r2SCANh gives a neutral vacancy on the Si sublattice in Si₂AsH₄ [R3̄] a M_tot(with vacancy) − M_tot(pristine) of 0.00 Bohr magnetons.
r²SCAN predicts that a neutral vacancy on the Mg sublattice in Mg₂CoNiIr₂ [Cmcm] has a M_tot(with vacancy) − M_tot(pristine) of 0.31 Bohr magnetons.
r²SCAN gives a neutral vacancy on the O sublattice in PaVO₅ [Pbcm] a M_tot(with vacancy) − M_tot(pristine) of 1.92 Bohr magnetons.
r2SCAN+U+rVV10 predicts that a neutral vacancy on the O sublattice in CoAl₂O₄ spinel has a M_tot(with vacancy) − M_tot(pristine) of 0.00 Bohr magnetons.
r²SCAN predicts that a neutral vacancy on the N sublattice in Be₂TiN₂ [P6₃/mmc] has a M_tot(with vacancy) − M_tot(pristine) of 1 Bohr magnetons.
r2SCAN+U gives a neutral vacancy on the O sublattice in Rb₂CoTe₃O₁₂ [P1̄] a M_tot(with vacancy) − M_tot(pristine) of 2 Bohr magnetons.
r²SCAN gives a neutral vacancy on the N sublattice in W₂N₃ [Cm] a M_tot(with vacancy) − M_tot(pristine) of 1.01 Bohr magnetons.
r2SCAN+rVV10 gives a neutral vacancy on the Te sublattice in Sc₅Bi₄Te [I4/m] a M_tot(with vacancy) − M_tot(pristine) of 0.00 Bohr magnetons.